Computed values

Formula & Symmetry & Theory & Remark & Result \\
\hline
Bi2 Ca1 O4 & I4/mmm & r²SCAN & or more & hole effective mass in the heaviest direction 50 m_0 \\
cubic lutetium pyrogermanate & - & r²SCAN & - & hole effective mass in the heaviest direction 2.24 m_0; splitting between the top two valence bands at the VBM 0.21 eV; minimum energy separation to the next conduction band for states near the CBM 1.51 eV; minimum VB1–VB2 splitting over states near the VBM 0.00 eV; abs(E$_{c}$↑ − E$_{c}$↓) 0.00 eV; abs(E$_{v}$↑ − E$_{v}$↓) 0.00 eV \\
Ag2GaSe2I & Cc & r2SCAN+rVV10 & - & hole effective mass in the heaviest direction 2.73 m_0; splitting between the top two valence bands at the VBM 0.11 eV; minimum energy separation to the next conduction band for states near the CBM 1.13 eV; minimum VB1–VB2 splitting over states near the VBM 0.04 eV \\
potassium niobate (KNbO$_{3}$) & Pm$\bar{3}$m & r²SCAN & - & hole effective mass in the heaviest direction 1.98 m_0; splitting between the top two valence bands at the VBM 0.00 eV; minimum energy separation to the next conduction band for states near the CBM 0.00 eV; minimum VB1–VB2 splitting over states near the VBM 0.00 eV; n-type Fermi surface complexity factor N$_{v}$*K* 9.0 \\
gallium(II) sulfide (GaS) & C2/m & r2SCAN+rVV10 & - & hole effective mass in the heaviest direction 4.27 m_0; splitting between the top two valence bands at the VBM 1.25 eV; minimum energy separation to the next conduction band for states near the CBM 0.49 eV; minimum VB1–VB2 splitting over states near the VBM 1.09 eV; average in-plane m$_{h}$* 0.29 m_0 \\
Ca2 Fe1 N2 & C2/m & r²SCAN & - & hole effective mass in the heaviest direction 47.6 m_0; splitting between the top two valence bands at the VBM 0.45 eV; minimum energy separation to the next conduction band for states near the CBM 0.00 eV; minimum VB1–VB2 splitting over states near the VBM 0.29 eV \\
Sc2Sn3S7 & C2/m & r2SCAN+rVV10 & - & hole effective mass in the heaviest direction 2.14 m_0; splitting between the top two valence bands at the VBM 0.16 eV; minimum energy separation to the next conduction band for states near the CBM 0.87 eV; minimum VB1–VB2 splitting over states near the VBM 0.06 eV \\
Cl2 Se1 Zn2 & C2 & r2SCAN+rVV10 & or more & hole effective mass in the heaviest direction 50 m_0 \\
AgSbSe2 & Fd-3m & r²SCAN & - & hole effective mass in the heaviest direction 0.36 m_0; splitting between the top two valence bands at the VBM 0.01 eV; minimum energy separation to the next conduction band for states near the CBM 0.00 eV; minimum VB1–VB2 splitting over states near the VBM 0.00 eV; largest effective mass of either carrier type along any direction 0.36 m_0 \\
Al1 P1 S2 Zn2 & Imm2 & r2SCAN+rVV10 & - & hole effective mass in the heaviest direction 7.97 m_0; splitting between the top two valence bands at the VBM 0.12 eV; minimum vertical separation between the two lowest conduction bands near the CBM 0.81 eV; minimum VB1–VB2 splitting over states near the VBM 0.06 eV \\
Ag2 K1 S4 Sb1 & I$\bar{4}$2m & r²SCAN & - & hole effective mass in the heaviest direction 0.97 m_0; splitting between the top two valence bands at the VBM 1.15 eV; minimum vertical separation between the two lowest conduction bands near the CBM 2.11 eV; minimum VB1–VB2 splitting over states near the VBM 0.99 eV; abs(E$_{c}$↑ − E$_{c}$↓) 0.00 eV; abs(E$_{v}$↑ − E$_{v}$↓) 0.00 eV \\
Br3 In2 Tl1 & Cmcm & r²SCAN & - & hole effective mass in the heaviest direction 27.97 m_0; splitting between the top two valence bands at the VBM 0.38 eV; minimum energy separation to the next conduction band for states near the CBM 0.40 eV; minimum VB1–VB2 splitting over states near the VBM 0.31 eV; abs(E$_{c}$↑ − E$_{c}$↓) 0.00 eV; abs(E$_{v}$↑ − E$_{v}$↓) 0.00 eV \\